First-principles data

According to ωB97M-V//r2SCAN+rVV10, (dimethylamino)dimethyl(octyl)silane adsorbed on amorphous Al2O3 with 7.2 OH/nm² (2.22 nm² of surface per supercell) (remark: not checked against measurements; crowded by its periodic images; one patch of a glass that a learned potential made; the slab has a lower form) has a molecular ΔE_ads (negative for binding) of -1.96 eV. At the HSE06-D3(BJ)//r2SCAN+rVV10 level, MoCl5 adsorbed on a full inhibitor layer of aniline (bound by aniline → C6H6N* + H*; 1.4 per nm²), less one molecule per cell, on dried a-SiO2 substrate with strained Si exposed at the surface and free OH at 1.4 groups/nm² (1.45 nm² of surface per supercell) (remark: not checked against measurements; one patch of a glass that a learned potential made; the slab has a lower form) shows a molecular ΔE_ads (negative for binding) of -1.20 eV. At the optB88-vdW//r2SCAN+rVV10 level, tricarbonyl(trimethylenemethane)ruthenium adsorbed on a full inhibitor layer of benzotriazole (bound by benzotriazole → C6H4N3* + ½ H2; 4.7 per nm²), less one molecule per cell, on clean (111) surface of copper (1.48 nm² of surface per supercell) (remark: not checked against measurements) shows a molecular ΔE_ads (negative for binding) of -0.74 eV. According to optB88-vdW//r2SCAN+rVV10, tetrakis(tert-butoxo)hafnium adsorbed on a full inhibitor layer of aniline (bound by aniline + OH* → C6H6N* + H2O; 4.2 per nm²) on amorphous HfO2 with 6.7 OH per nm² (1.19 nm² cell) (remark: not checked against measurements; crowded by its periodic images; one patch of a glass that a learned potential made) has a molecular ΔE_ads (negative for binding) of -1.42 eV. At the optB88-vdW//r2SCAN+rVV10 level, FC6H4NH2 adsorbed on clean (110) surface of tungsten (1.13 nm² of surface per supercell) (remark: not checked against measurements) shows a molecular ΔE_ads (negative for binding) of -2.78 eV. According to r2SCAN+rVV10, tricarbonyl(trimethylenemethane)ruthenium adsorbed on a full inhibitor layer of butanal (bound by butanal → C4H7O* + ½ H2; 5.6 per nm²), less one molecule per cell, on bare TiN(100) surface (1.78 nm² of surface per supercell) (remark: not checked against measurements) has a molecular ΔE_ads (negative for binding) of -0.58 eV. At the r2SCAN+rVV10 level, butanethiol adsorbed on (2×1)-O/Mo(110) with 1/2 ML of O at 3-fold sites (1.12 nm² of surface per supercell) (remark: not checked against measurements) shows a molecular ΔE_ads (negative for binding) of -1.45 eV. According to optB88-vdW//r2SCAN+rVV10, bis(cyclopentadienyl)cobalt adsorbed on a full inhibitor layer of (dimethylamino)trimethylsilane (bound by SiMe3(NMe2) → SiC5H14N* + ½ H2; 2.0 per nm²) on bare Co(0001) (1.47 nm² cell) (remark: not checked against measurements; its electronic state is in doubt) has a molecular ΔE_ads (negative for binding) of -0.88 eV. According to HSE06-D3(BJ)//r2SCAN+rVV10, tricarbonyl(trimethylenemethane)ruthenium adsorbed on a full inhibitor layer of bis(dimethylamino)dimethylsilane (bound by SiMe2(NMe2)2 + H* → SiC4H12N* + C2H7N; 1.4 per nm²) on Cu2O(100) with 5.6 bridging OH/nm² (model of native copper oxide) (1.43 nm² of surface per supercell) (remark: not checked against measurements) has a molecular ΔE_ads (negative for binding) of -0.71 eV. According to ωB97M-V//r2SCAN+rVV10, tricarbonyl(trimethylenemethane)ruthenium adsorbed on a full inhibitor layer of acetic acid (bound by AcOH + OH* → C2H3O2* + H2O; 4.5 per nm²), less one molecule per cell, on hydroxylated m-ZrO2(-111) surface (4.5 bridging OH/nm²) (1.33 nm² of surface per supercell) (remark: not checked against measurements) has a molecular ΔE_ads (negative for binding) of -1.00 eV. At the HSE06-D3(BJ)//r2SCAN+rVV10 level, (dimethylamino)trimethylsilane adsorbed on 4H-SiC(0001), with one H on each top Si atom (0.98 nm² cell) (remark: not checked against measurements; on the hexagonally stacked one of this polytype's two terraces) shows a molecular ΔE_ads (negative for binding) of -0.56 eV. According to rev-vdW-DF2//r2SCAN+rVV10, tetrakis(dimethylamido)molybdenum adsorbed on bare Ru(0001) (1.01 nm² cell) (remark: this method missed its lab check on desorption; crowded by its periodic images) has a molecular ΔE_ads (negative for binding) of -3.73 eV.